Within HSE, Sr3Fe3TaSi2O14 in P321 is found to have a calculated band gap Eg of 4.14 eV.
LaPdI in P-3m1 was studied in HSE, where its calculated band gap Eg equals 0.81 eV.
Within r²SCAN, MnRh36Sn23 in R3 (no spin) is found to have a calculated band gap Eg of 0.00 eV.
Ag2Ga2Al7BS16 in #5 was studied in HSE, where its calculated band gap Eg equals 2.76 eV.
Ga2GeSe in I-42d was studied in HSE, where its calculated band gap Eg equals 1.10 eV.
SrZn2As2 in P-3m1 was studied in an optimally tuned hybrid with spin-orbit coupling, where its calculated band gap Eg equals 1.13 eV.
SrLaMnNbO6 in #7 was studied in HSE, where its calculated band gap Eg equals 3.30 eV.
Within r2SCAN+rVV10, Ag2SnSe3 in #9 is found to have a calculated band gap Eg of 0.73 eV. Measurements on Ag2SnSe3 (phase not stated) find a band gap of 0.81 eV (293 K, photoelectric measurements).
Within HSE, NaCa8SmTi10Si10O50 in P1 (remark: 4f levels left out) is found to have a calculated band gap Eg of 4.69 eV.
Within r2SCAN0, Mg8Sc15InO32 in R-3m is found to have a calculated band gap Eg of 7.04 eV.
Within HSE, ThFeAsN in P4/nmm is found to have a calculated band gap Eg of 1.02 eV.
Within r²SCAN, CaY3Ir8 in #160 is found to have a calculated band gap Eg of 0.00 eV.
BiTiNbO6 in #33 was studied in r2SCAN+U, where its calculated band gap Eg equals 2.80 eV.
Within GW (G0W0@r2SCAN), Ca3Si2O7 in Ima2 is found to have a calculated band gap Eg of 7.75 eV.
SrSn3O4 in P-62c was studied in DD-r2SCANH with spin-orbit coupling, where its calculated band gap Eg equals 2.84 eV.
Within r²SCAN, rhombohedral perovskite KNbO3 is found to have a calculated band gap Eg of 2.74 eV.
Lu7InTa8O32 in #5 was studied in r2SCANh, where its calculated band gap Eg equals 5.60 eV.
Sb3Se2 in C2/m was studied in HSE, where its calculated band gap Eg equals 0.41 eV.
Within DD-RSH-CAM with spin-orbit coupling, MgGa2S4 in #74 is found to have a calculated band gap Eg of 1.86 eV.
Hf3AlC in Cmcm was studied in r²SCAN, where its calculated band gap Eg equals 0.00 eV.
CdAlBiTe in #31 was studied in evGW0, where its calculated band gap Eg equals 0.83 eV.
BaNiTeO6 in #149 was studied in r²SCAN, where its calculated band gap Eg equals 1.63 eV.
Sr15MgSc32O64 in Fmm2 was studied in HSE, where its calculated band gap Eg equals 4.49 eV.
Within HSE, CrZr15O32 in #1 is found to have a calculated band gap Eg of 3.00 eV.